Calculations on the (110) surface of MgZnHF3 (Cmcm) (13.5 Å film) with HSE06@PBE yield an ionization potential (IP) of 9.22 eV.
With DFT-LDA, we obtain for a (010) film of AuSe (about 8 Å thick, with Ag for the outermost Au) an ionization potential (IP) of 4.79 eV.